First-principles data

Calculations on a 2D sheet of In₂TeSe (space group R3m) (2 monolayers) with r²SCAN+D3(BJ) (remark: doubtful) yield an IP of 5.31 eV.